At the HSE06 + spin-orbit coupling level, holes in ScRh3C (Pm-3m) shows a Seebeck coefficient at 300 K and a carrier concentration of 1e+18 cm⁻³ of -3 uV/K, a Seebeck coefficient at 300 K and a carrier concentration of 1e+19 cm⁻³ of 2 uV/K, a Seebeck coefficient at 300 K and a carrier concentration of 1e+20 cm⁻³ of 52 uV/K and a Seebeck coefficient at 300 K and a carrier concentration of 1e+21 cm⁻³ of 54 uV/K.

According to r2SCAN + spin-orbit coupling, n-type carriers in triclinic Cs2Li2TiO4 (P-1, #2) has a Seebeck coefficient at 300 K and a carrier concentration of 1e+18 cm⁻³ of -446 uV/K, a Seebeck coefficient at 300 K and a carrier concentration of 1e+19 cm⁻³ of -253 uV/K, a Seebeck coefficient at 300 K and a carrier concentration of 1e+20 cm⁻³ of -93 uV/K and a Seebeck coefficient at 300 K and a carrier concentration of 1e+21 cm⁻³ of -19 uV/K.

According to r2SCAN + spin-orbit coupling, holes in YBi2InO6 (P21/c) has a Seebeck coefficient at 300 K and a carrier concentration of 1e+18 cm⁻³ of 734 uV/K, a Seebeck coefficient at 300 K and a carrier concentration of 1e+19 cm⁻³ of 536 uV/K, a Seebeck coefficient at 300 K and a carrier concentration of 1e+20 cm⁻³ of 340 uV/K and a Seebeck coefficient at 300 K and a carrier concentration of 1e+21 cm⁻³ of 157 uV/K.

At the HSE06 + spin-orbit coupling level, holes in pyrite-type OsS2 (Pa-3) shows a Seebeck coefficient at 300 K and a carrier concentration of 1e+18 cm⁻³ of 677 uV/K, a Seebeck coefficient at 300 K and a carrier concentration of 1e+19 cm⁻³ of 479 uV/K, a Seebeck coefficient at 300 K and a carrier concentration of 1e+20 cm⁻³ of 284 uV/K and a Seebeck coefficient at 300 K and a carrier concentration of 1e+21 cm⁻³ of 118 uV/K.

According to r2SCAN + spin-orbit coupling, p-type conduction in orthorhombic BaLa2In2S7 (Pbam, #55) has a Seebeck coefficient at 300 K and a carrier concentration of 1e+18 cm⁻³ of 479 uV/K, a Seebeck coefficient at 300 K and a carrier concentration of 1e+19 cm⁻³ of 285 uV/K, a Seebeck coefficient at 300 K and a carrier concentration of 1e+20 cm⁻³ of 125 uV/K and a Seebeck coefficient at 300 K and a carrier concentration of 1e+21 cm⁻³ of 94 uV/K.

According to r2SCAN + spin-orbit coupling, holes in PdB2O4 (I-42d) (remark: The undoped crystal's own electrons and holes change the coefficient by 10 μV/K or more up to 10¹⁹ per cm³ at 900 K, and the second set's often at heavier doping and lower temperature too. Those values hang on the gap, and on giving electrons and holes the same relaxation time. r2SCAN usually makes a gap too narrow. HSE06 gives these bands a gap of 2.92 eV) has a Seebeck coefficient at 300 K and a carrier concentration of 1e+18 cm⁻³ of 691 uV/K, a Seebeck coefficient at 300 K and a carrier concentration of 1e+19 cm⁻³ of 493 uV/K, a Seebeck coefficient at 300 K and a carrier concentration of 1e+20 cm⁻³ of 296 uV/K and a Seebeck coefficient at 300 K and a carrier concentration of 1e+21 cm⁻³ of 102 uV/K.

According to r2SCAN + spin-orbit coupling, n-type carriers in orthorhombic Se (C2221, #20) has a Seebeck coefficient at 300 K and a carrier concentration of 1e+18 cm⁻³ of -588 uV/K, a Seebeck coefficient at 300 K and a carrier concentration of 1e+19 cm⁻³ of -393 uV/K, a Seebeck coefficient at 300 K and a carrier concentration of 1e+20 cm⁻³ of -220 uV/K and a Seebeck coefficient at 300 K and a carrier concentration of 1e+21 cm⁻³ of -88 uV/K.

According to r2SCAN + spin-orbit coupling, n-type carriers in rhombohedral NaErS2 (R-3m, #166) has a Seebeck coefficient at 300 K and a carrier concentration of 1e+18 cm⁻³ of -535 uV/K, a Seebeck coefficient at 300 K and a carrier concentration of 1e+19 cm⁻³ of -338 uV/K, a Seebeck coefficient at 300 K and a carrier concentration of 1e+20 cm⁻³ of -156 uV/K and a Seebeck coefficient at 300 K and a carrier concentration of 1e+21 cm⁻³ of -43 uV/K.

At the r2SCAN + spin-orbit coupling level, p-type conduction in rhombohedral SiP2Se6 (R3, #146) (remark: The undoped crystal's own electrons and holes change the coefficient by 10 μV/K or more up to 10¹⁸ per cm³ at 900 K, and the second set's often at heavier doping and lower temperature too. Those values hang on the gap, and on giving electrons and holes the same relaxation time. r2SCAN usually makes a gap too narrow. HSE06 gives these bands a gap of 1.72 eV) shows a Seebeck coefficient at 300 K and a carrier concentration of 1e+18 cm⁻³ of 714 uV/K, a Seebeck coefficient at 300 K and a carrier concentration of 1e+19 cm⁻³ of 516 uV/K, a Seebeck coefficient at 300 K and a carrier concentration of 1e+20 cm⁻³ of 321 uV/K and a Seebeck coefficient at 300 K and a carrier concentration of 1e+21 cm⁻³ of 138 uV/K.

At the HSE06 + spin-orbit coupling level, electrons in Bi2GeS4 (R-3m) shows a Seebeck coefficient at 300 K and a carrier concentration of 1e+18 cm⁻³ of -358 uV/K, a Seebeck coefficient at 300 K and a carrier concentration of 1e+19 cm⁻³ of -176 uV/K and a Seebeck coefficient at 300 K and a carrier concentration of 1e+20 cm⁻³ of -53 uV/K.

According to r2SCAN + spin-orbit coupling, electrons in half-Heusler TiIrSb (F-43m) (remark: The undoped crystal's own electrons and holes change the coefficient by 10 μV/K or more up to 10¹⁹ per cm³ at 900 K, and the second set's often at heavier doping and lower temperature too. Those values hang on the gap, and on giving electrons and holes the same relaxation time. HSE06 gives these bands a gap of 1.59 eV) has a Seebeck coefficient at 300 K and a carrier concentration of 1e+18 cm⁻³ of -542 uV/K, a Seebeck coefficient at 300 K and a carrier concentration of 1e+19 cm⁻³ of -346 uV/K, a Seebeck coefficient at 300 K and a carrier concentration of 1e+20 cm⁻³ of -165 uV/K and a Seebeck coefficient at 300 K and a carrier concentration of 1e+21 cm⁻³ of -71 uV/K.

According to HSE06 + spin-orbit coupling, n-type carriers in tetragonal CuAl2AsSe2 (I-4m2, #119) has a Seebeck coefficient at 300 K and a carrier concentration of 1e+18 cm⁻³ of -303 uV/K, a Seebeck coefficient at 300 K and a carrier concentration of 1e+19 cm⁻³ of -131 uV/K and a Seebeck coefficient at 300 K and a carrier concentration of 1e+20 cm⁻³ of -53 uV/K.